First-principles data

Sc$_{4}$InAlN$_{6}$ (space group C2/m), uniaxial strain ε = -1% along [001]
functional: PBE
E(ε) − E(0): 1.271 meV/atom
uniaxial stress σ (positive in tension): -3.612 GPa

ordered GaSe$_{0.5}$S$_{0.5}$ (space group P3m1), uniaxial strain ε = +3% along [1$\bar{1}$00]
functional: SevenNet-l3i5+D3(BJ) (machine-learned potential)
E(ε) − E(0): 4.558 meV/atom
uniaxial stress σ (positive in tension): 2.123 GPa

ordered Ge$_{0.75}$Si$_{0.25}$O$_{2}$ (space group Cmmm), (100) in-plane biaxial strain of +0.5%
functional: PET-OMat-S (machine-learned potential)
E(ε) − E(0): 0.891 meV/atom
mean in-plane stress (negative in compression): 2.981 GPa

AuAg$_{3}$ (space group Pmmn), uniaxial strain ε = -1.2% along [010]
functional: PBEsol
remark: doubtful
E(ε) − E(0): 1.009 meV/atom

ordered GaP$_{0.25}$As$_{0.75}$ (space group R3m), uniaxial strain ε = -4.5% along [0001]
functional: GFN1-xTB (tight binding)
E(ε) − E(0): 15.32 meV/atom
uniaxial stress σ (positive in tension): -4.659 GPa

ordered Ge$_{0.25}$Si$_{0.75}$ (space group R3m), (0001) in-plane biaxial strain of +1.2%
functional: PBEsol
E(ε) − E(0): 3.710 meV/atom
mean in-plane stress (negative in compression): 2.362 GPa

ferroelectric CsH$_{2}$PO$_{4}$, (001) in-plane biaxial strain of -1.6%
functional: PBE+D3(BJ)
E(ε) − E(0): 1.520 meV/atom
mean in-plane stress (negative in compression): -1.032 GPa

ordered Ga$_{0.5}$Al$_{0.5}$Sb (space group Cm), uniaxial strain ε = +1.2% along [100]
functional: PET-OMAD-S (machine-learned potential)
E(ε) − E(0): 1.015 meV/atom
uniaxial stress σ (positive in tension): 0.961 GPa

Fe7Co4Ni3 (space group Pm), +2.25% shear strain between [001] and [010]
functional: EAM (force field)
E(ε) − E(0): 1.715 meV/atom
shearing stress (τ): 2.156 GPa

Sc$_{2}$InAlN$_{4}$ (space group R$\bar{3}$m), uniaxial strain ε = -1% along [0001]
functional: PBEsol
E(ε) − E(0): 1.357 meV/atom
uniaxial stress σ (positive in tension): -3.824 GPa

BiSbTe3 (space group P2/m), +1% uniaxial strain along [010]
functional: vdW-DF-cx
remark: doubtful
E(ε) − E(0): 0.480 meV/atom

ordered Ge$_{0.75}$Si$_{0.25}$ (space group P$\bar{3}$m1), uniaxially strained by +1.6% along [0001], zero transverse strain
functional: RPBE
E(ε) − E(0): 2.497 meV/atom
uniaxial stress σ (positive in tension): 2.087 GPa

ordered Al$_{0.5}$Ga$_{0.5}$N (space group P3m1), (11$\bar{2}$0) in-plane biaxial strain of -3%
functional: PET-MAD-S 1.6 (machine-learned potential)
E(ε) − E(0): 24.73 meV/atom
mean in-plane stress (negative in compression): -12.18 GPa

Nb$_{2}$CAs MAX phase, +2.4% biaxial strain parallel to (0001), zero out-of-plane strain
functional: PET-OMat-S (machine-learned potential)
E(ε) − E(0): 21.74 meV/atom
mean in-plane stress (negative in compression): 9.440 GPa

TlIn2P3 (space group P3m1), +4.5% uniaxial strain along [1-100], other dimensions held
functional: SevenNet-l3i5 (machine-learned potential)
E(ε) − E(0): 14.63 meV/atom
uniaxial stress σ (positive in tension): 3.727 GPa

GeCrTe3, sheet, +1% biaxial strain in its plane
functional: MACE-MPA-0 (machine-learned potential)
E(ε) − E(0): 1.704 meV/atom
avg. in-plane σ$_{2D}$ (tension > 0): 0.639 N/m

In$_{2}$SSe$_{2}$ (space group P$\bar{3}$m1), (0001) in-plane biaxial strain of +1%
functional: PET-OMat-S+D3(BJ) (machine-learned potential)
E(ε) − E(0): 1.787 meV/atom
mean in-plane stress (negative in compression): 1.156 GPa

InN, uniaxial strain ε = +0.75% along [1$\bar{1}$00]
functional: GFN1-xTB (tight binding)
E(ε) − E(0): 0.256 meV/atom
uniaxial stress σ (positive in tension): 0.625 GPa

Ba$_{2}$CaWS$_{6}$ (space group I4/m), (100) in-plane biaxial strain of +3%
functional: vdW-DF2
E(ε) − E(0): 12.30 meV/atom
mean in-plane stress (negative in compression): 2.358 GPa

spinel CdIn$_{2}$Se$_{4}$, uniaxial strain ε = +0.8% along [111]
functional: PBE
E(ε) − E(0): 0.318 meV/atom
uniaxial stress σ (positive in tension): 0.525 GPa

HfSnO4 (space group Cmmm), +2.4% biaxial strain in the (001) plane, other dimensions held
functional: PBEsol
E(ε) − E(0): 17.27 meV/atom
mean in-plane stress (negative in compression): 9.212 GPa

InH$_{2}$F (space group P4/mmm), (001) in-plane biaxial strain of -0.5%
functional: PET-MAD-S 1.6 (machine-learned potential)
E(ε) − E(0): 0.361 meV/atom
mean in-plane stress (negative in compression): -0.780 GPa

antiperovskite Co$_{3}$InN, uniaxial strain ε = -2% along [111]
functional: SevenNet-l3i5 (machine-learned potential)
E(ε) − E(0): 1.378 meV/atom
uniaxial stress σ (positive in tension): -1.921 GPa

ordered Ge$_{0.125}$Si$_{0.875}$ (space group R3m), uniaxially strained by +3% along [0001], zero transverse strain
functional: Tersoff (force field)
E(ε) − E(0): 10.27 meV/atom
uniaxial stress σ (positive in tension): 5.295 GPa